Calculated properties

[HSE06] monoclinic HfO₂ (P2₁/c, No. 14), Au substituting for Hf, charge 0, spin 1/2, about C1 symmetry, nucleus: O with 1 Au at 1.98 Å and 2 Hf at 2.09 to 2.13 Å, 2.77 Å from the atom with the most spin (remark: this charge is never the stable one): net p spin on the atom (in its PAW sphere) = 0.016 electrons
[HSE06] bixbyite In₂O₃, interstitial F atom, charge 0, spin 1/2, about C1 symmetry, nucleus: O with 3 In at 2.11 to 2.27 Å and 1 F at 2.26 Å, with the most spin: net p spin on the atom (in its PAW sphere) = 0.701 electrons
[HSE06] InGaZnO4 (P2/m), Si on Ga's site next to a vacancy of In, Ga and Zn ordered in rows, charge -1, spin 1/2, on the In site with 6 O at a mean 2.19 Å, about C1 symmetry, nucleus: O with 1 Zn at 2.02 Å and 2 In at 2.24 Å, with the most spin: net p spin on the atom (in its PAW sphere) = 0.725 electrons
[HSE06] α-quartz SiO₂, Sn–F defect pair (Sn(Si)–Fᵢ), charge 0, spin 1/2, about C1 symmetry, nucleus: O with 1 Si at 1.68 Å and 1 Sn at 2.07 Å, with the most spin (remark: HSE06, which gave the structure, may spread the hole too far): net p spin on the atom (in its PAW sphere) = 0.598 electrons
[HSE06] monoclinic Ga₂O₃, Fe substituting for Ga, charge 0, spin 5/2, on the Ga site with 6 O at a mean 2.00 Å, about Cs symmetry, nucleus: O with 3 Ga at 1.86 to 2.07 Å and 1 Fe at 2.12 Å, 2.12 Å from the atom with the most spin, mean of 2 alike: net p spin on the atom (in its PAW sphere) = 0.056 electrons
[HSE06] tetragonal SrTiO₃, Al substituting for Ti, charge +1, spin 1, about C1 symmetry, nucleus: O with 2 Ti at 1.90 to 2.04 Å and 2 Sr at 2.67 to 2.72 Å, 2.72 Å from the atom with the most spin, mean of 2 alike (remark: some of the distortion may be the host's own): net p spin on the atom (in its PAW sphere) = 0.049 electrons
[HSE06] alpha-Al₂O₃, O vacancy, charge +1, spin 1/2, about C2 symmetry, nucleus: O with 4 Al at 1.87 to 1.96 Å, 3.25 Å from the atom with the most spin, mean of 2 alike: net p spin on the atom (in its PAW sphere) = 0.020 electrons
[HSE06] GaN, Fe–vacancy defect pair (Fe(Ga)–V(N)), charge 0, spin 2, about Cs symmetry, nucleus: N with 3 Ga at 1.91 to 1.94 Å and 1 Fe at 2.02 Å, 2.02 Å from the atom with the most spin, mean of 2 alike: net p spin on the atom (in its PAW sphere) = 0.030 electrons
[HSE06] ZnO, C substituting for O, charge +1, spin 3/2, about C3v symmetry, nucleus: O with 4 Zn at 1.93 to 2.00 Å, 3.22 Å from the atom with the most spin, mean of 9 alike (remark: this charge is never the stable one): net p spin on the atom (in its PAW sphere) = 0.037 electrons
[HSE06] β-Si₃N₄, C substituting for Si, charge +1, spin 1/2, about Cs symmetry, nucleus: N with 3 Si at 1.73 to 1.75 Å, 2.77 Å from the atom with the most spin, mean of 2 alike: net p spin on the atom (in its PAW sphere) = 0.049 electrons
[HSE06] Si2N2O (Cmc21), B on Si's site next to interstitial H, charge +1, spin 1/2, about C1 symmetry, nucleus: N with 1 B at 1.52 Å and 2 Si at 1.73 to 1.74 Å, 2.57 Å from the atom with the most spin: net p spin on the atom (in its PAW sphere) = 0.055 electrons
[HSE06] AlN, C substituting for N, charge +1, spin 1, about C1 symmetry, nucleus: N with 4 Al at 1.87 to 1.90 Å, 3.05 Å from the atom with the most spin: net p spin on the atom (in its PAW sphere) = 0.043 electrons